Computed values

ZrAuCu₃Ni (R3m)
functional: SevenNet-0 (machine-learned potential)
volume: 14.0 Å³ per atom

Hf₃Cu₄Si₂ (P6̄2m), V_Si (q = 0), periodic cell with 27 atoms
functional: HSE06
density of states within about 0.4 eV of the Fermi level: 0.345 states/eV per atom

BaAgSi (P63/mmc), (11-20) surface, 8.7 Å film
functional: LDA
work function: 2.97 eV

Hf3S4Se2, V substituting for Hf in a sheet, 1 in 12
functional: PBEsol
substitution energy: 2.74 eV

(101)-oriented U₂N₂Te surface (I4/mmm), 11.0 Å slab
functional: HSE06
ionization energy: 2.94 eV

HfTi2O (Cmmm), (100) surface, 4.6 Å film
functional: HSE06
work function: 3.87 eV

Mn₂Al₃Si₂ (Cm), Siᵢ (q = 0), periodic cell with 35 atoms
functional: LDA
remark: doubtful: a label or description may not fit the structure that was computed
density of states within about 0.4 eV of the Fermi level: 0.345 states/eV per atom
net spin moment of the cell: 0.000 μB
largest spin moment on one atom: 0.000 μB

MgTaRuIr (F-43m)
functional: PET-OMAD-S (machine-learned potential)
remark: without LO-TO splitting
highest zone-center phonon: 330 cm⁻¹